Calculated properties

Ta₂S in P4/nmm
functional: DFT-LDA
density of states within about 0.4 eV of the Fermi level: 0.517 states/eV per atom

YSn in Cmcm
functional: r²SCAN+D3(BJ)
density of states within about 0.4 eV of the Fermi level: 0.509 states/eV per atom

PdCuTe₄ in P2/m
functional: DFT (PBEsol)
density of states within about 0.4 eV of the Fermi level: 0.537 states/eV per atom
shear modulus (Hill average): 31.39 GPa
Young's modulus (Hill average): 82.01 GPa
Poisson's ratio (Hill average): 0.306
longitudinal speed of sound in a polycrystal: 3.732 km/s
transverse speed of sound in a polycrystal: 1.972 km/s

Y₂SiGe in C2/m, superlattice period 4 + 4
functional: r2SCAN meta-GGA
density of states within about 0.4 eV of the Fermi level: 0.471 states/eV per atom

K₂FeRuO₆ in R3̄m, superlattice period 2 + 2
functional: DFT (PBEsol)
density of states within about 0.4 eV of the Fermi level: 0.445 states/eV per atom
spin polarisation near the Fermi level: -2.89 %
largest spin moment on one atom: 2.894 μB

V4AlInC2 in P-6m2, 1 + 1 superlattice
functional: DFT (PBEsol)
density of states within about 0.4 eV of the Fermi level: 0.604 states/eV per atom

SrNiSnGe₂ in I4mm
functional: DFT (PBEsol)
density of states within about 0.4 eV of the Fermi level: 0.359 states/eV per atom

Zr₆SnPb in P3̄m1, superlattice period 2 + 2
functional: r2SCAN meta-GGA
density of states within about 0.4 eV of the Fermi level: 0.896 states/eV per atom

CsRbCd₂SbBi in Pma2, superlattice period 2 + 2
functional: r2SCAN meta-GGA
remark: doubtful: the k-mesh, or the interpolation on it, may be too coarse
density of states within about 0.4 eV of the Fermi level: 0.119 states/eV per atom

TiCoSi in Pnma
functional: optPBE-vdW
density of states within about 0.4 eV of the Fermi level: 0.771 states/eV per atom

SrNiCuSi in P63mc
functional: r2SCAN meta-GGA
density of states within about 0.4 eV of the Fermi level: 0.435 states/eV per atom

HfZrGe2 in P21/m, 4 + 4 superlattice
functional: r2SCAN meta-GGA
density of states within about 0.4 eV of the Fermi level: 0.276 states/eV per atom